Computed values

| crystal | space group | case | method | remark | result |
|---|---|---|---|---|---|
| 2D heterostructure PtSSe/BiTeCl | - | - | r²SCAN+rVV10 with HSE06 band edges | - | electron barrier from the lower sheet into the upper 1.908 eV |
| hexagonal YAu$_{2}$In | P6$_{3}$/mmc, hexagonal | - | r²SCAN | - | field gradient Vzz (Au) -5.70 ×10²¹ V/m²; field gradient's asymmetry (Au) 0.00; quadrupole coupling size (Au) 75.4 MHz; highest NQR line (Au) 37.7 MHz |
| hexagonal Sc$_{3}$NiIr$_{2}$Al$_{3}$ | P$\bar{6}$2m, hexagonal | - | r²SCAN | - | field gradient Vzz (Ir) 25.9 ×10²¹ V/m²; field gradient's asymmetry (Ir) 0.00 |
| tetragonal Zr$_{2}$Fe$_{2}$Co$_{2}$GaAl | P$\bar{4}$m2, tetragonal | - | r²SCAN + SOC | - | magnetic anisotropy constant 0.12 MJ/m³; magnetic anisotropy energy 0.021 meV per magnetic atom |
| NbAuGa2 | P4/mmm | - | r²SCAN | - | quadrupole coupling size (Au) 338 MHz; highest NQR line (Au) 169 MHz |
| orthorhombic LaIrSn | Pnma, orthorhombic | iridium-193 Mössbauer spectra | r²SCAN | - | quadrupole splitting (Ir) 4.75 mm/s; field gradient Vzz (Ir) 30.7 ×10²¹ V/m²; field gradient's asymmetry (Ir) 0.16 |
| Au$_{2}$Bi/InGaAs$_{2}$ (001) metal-semiconductor junction | - | - | r²SCAN | - | interface energy 0.44 J/m² |
| orthorhombic Sr$_{3}$Au$_{2}$Ga$_{9}$ | Immm, orthorhombic | - | r²SCAN | - | field gradient Vzz (Au) -8.37 ×10²¹ V/m²; field gradient's asymmetry (Au) 0.69; quadrupole coupling size (Au) 111 MHz; highest NQR line (Au) 59.5 MHz |
| trigonal MgNi$_{2}$O$_{3}$ | P$\bar{3}$m1, trigonal | - | r²SCAN | - | Neel temperature 223 K; magnon bandwidth 102 meV |
| amorphous arsenic-antimony-tellurium-sulfur (10 at.% As, 53 at.% Sb, 30 at.% Te and 7 at.% S) | - | - | r²SCAN with HSE06's shift | a learned potential made the glass; this method failed a lab check: Tauc gap, between like materials | calculated Tauc gap 0.472 eV |
| Cu2CdSiTeS3 | Cm | - | r²SCAN | - | rms displacement along one axis at 0 K (Cu) 0.054 Å; rms displacement along one axis at 0 K (Cd) 0.046 Å; rms displacement along one axis at 0 K (Si) 0.048 Å; rms displacement along one axis at 0 K (Te) 0.038 Å; rms displacement along one axis at 0 K (S) 0.051 Å |
| rhombohedral Sc$_{4}$CoRh$_{2}$In | R$\bar{3}$m, rhombohedral | - | r²SCAN + SOC | - | orbital moments (spins along c, Rh) 0.025 μB; orbital moments (spins along a, Rh) 0.025 μB |